monoclinic GaAlIn2PAs3 (#8) / SCAN+rVV10 / volume 24.5 A^3/atom
In4NP2As (R3m), at 8 GPa / GFN1-xTB (tight binding) / volume 22.0 A^3/atom
Ti3TaIn2 (P-3m1) / r2SCAN / volume 18.3 A^3/atom
tetragonal ZnBe2MgS4 (#111) / LDA / volume 16.8 A^3/atom
TiNbVBi (I4/mmm) / PBEsol / volume 17.7 A^3/atom
tetragonal PbNiCa (#129) / PBEsol / volume 22.7 A^3/atom
Pd2Si3 (P63/mmc), +2.4% uniaxial strain along [0001] / r2SCAN / volume 15.8 A^3/atom
tetragonal HgNa2SiSe4 (#121) / HSE06 / volume 28.3 A^3/atom
NaAgZnSnS4 (I-4) / BLYP / volume 26.4 A^3/atom
AuZn2Ge (P63/mmc) / SevenNet-l3i5 (machine-learned potential) / volume 17.8 A^3/atom
monoclinic Mg2Si2Bi3Sb (#5) / r2SCAN / volume 32.3 A^3/atom
monoclinic CoTe5 (#10), at 2 GPa / r2SCAN / volume 27.5 A^3/atom